DFT results

optB88-vdW//rev-vdW-DF2 gives Al(N(CH3)2)2Cl adsorbed on the Al-terminated Al3Ti(110) surface (remark: the same calculation in rev-vdW-DF2 missed its lab check) an Ead (negative = bound) of -2.85 eV and a formation energy relative to Al(s), CH4(g), NH3(g), HCl(g) and H2(g) of -0.98 eV. DFT-PBEsol predicts that perovskite-type BaTiO3 co-doped on the Ti sublattice with 1 Ga and 1 Nb per 8 formula units (most stable configuration found, fully relaxed, monoclinic Cm, pseudocubic a ≤ b ≤ c) (remark: the same calculation in PBEsol on the r2SCAN+rVV10 structure missed its lab check) has a high-frequency dielectric constant along a of 5.90, a bb component of the electronic dielectric tensor of 5.90 and an optical permittivity ε∞ along c of 5.76. LAK on r2SCAN geometries predicts that an O atom (bonded to 2 Ga and 1 Zn; 3.02 Å from the defect) at interstitial H (charge -1; as H on metal; nearest metals Ga at 1.7 Å, Ga at 1.8 Å, Ga at 3.2 Å, Ga at 3.3 Å and Ga at 3.6 Å) in non-crystalline Ga-Zn oxide of metal composition Ga:Zn = 2:1 (remark: such values missed their lab check; a learned potential made the glass; usually not the lowest form at this charge; includes a lasting rearrangement of the glass) has a ¹⁷O quadrupole coupling constant (C_Q) of 4.46 MHz. LAK on r2SCAN geometries gives an O atom (neighbours Ga at 1.83 Å (which has 4 O), Zn at 1.98 Å (4 O), Zn at 2.15 Å (4 O); 2.41 Å from the defect) at interstitial H (charge 0; as H on metal; nearest metals Zn at 1.7 Å, Zn at 1.9 Å, Zn at 2.7 Å, In at 2.8 Å and Zn at 2.8 Å) in amorphous phase of In-Ga-Zn-O with 1:3:2 cation stoichiometry (remark: a learned potential made the glass; this form is never the stable one in HSE06) a Fermi contact coupling A_iso of ¹⁷O of -46.1 MHz, a ¹⁷O hyperfine principal value (smallest in magnitude) of -28.4 MHz, a principal ¹⁷O hyperfine coupling constant of intermediate magnitude of -28.8 MHz and a ¹⁷O hyperfine principal value (largest in magnitude) of -81.1 MHz. transition-state theory on rev-vdW-DF2//r2SCAN+rVV10 gives the reaction O-[C8H11O2Si]* + HfCp(NMe2)3 → O-Hf(C5H5)(NMe2)2* + [C8H11O2Si]NMe2 (HfCp(NMe2)3 = (cyclopentadienyl)tris(dimethylamido)hafnium) at a full inhibitor layer of trimethoxy(phenyl)silane (bound by SiPh(OMe)3 + H* → SiC8H11O2* + CH4O; 2.1 per nm²) on amorphous SiO2 with 4.1 OH per nm² (1.45 nm² cell, gas at 10 Pa) (remark: not checked against measurements; one patch of a glass that a learned potential made; the slab has a lower form; with estimated vibrations) a log10 of the net rate per site in s⁻¹ at 150 °C, ignoring competing reactions of -31.4, a log10 of the net rate per site in s⁻¹ at 250 °C, ignoring competing reactions of -26.7 and a log10 of the net rate per site in s⁻¹ at 350 °C, ignoring competing reactions of -23.5. HSE06-D3(BJ)//r2SCAN+rVV10 predicts that the reaction Ru(cymene)(chd) → Ru(cymene)* + chd (with one of the surface's OH pulled off it and onto the Ru in the product's settled form; Ru(cymene)(chd) = (1,3-cyclohexadiene)(p-cymene)ruthenium) on Cu2O(100) with 5.6×10¹⁴ cm⁻² bridging OH (copper native oxide model) (1.43 nm² supercell) (remark: r2SCAN+rVV10 missed its lab check on barriers; a higher saddle may lie on the way; a lower path may exist; the saddle may be that of another motion) has a transition-state energy relative to the separated reactants of 1.21 eV. scalar-relativistic PBE0 predicts that the bromine–thallium neutral-atom pair in isolation (energy: CM frame, scattering: classical, potential: repulsive part, state: lowest found) (remark: not checked against measurements) has a σMT(E = 100 eV) of 5.22 Å², a σMT(E = 300 eV) of 3.37 Å², a σMT(E = 1000 eV) of 1.93 Å² and a σMT(E = 3000 eV) of 1.05 Å². scalar-relativistic r2SCAN predicts that the calcium–barium neutral-atom pair in isolation (energetically most favorable electronic state identified) (remark: the basis may hold a barely bound electron too tightly) has a HOMO energy at 0.6 Å of -0.60 eV.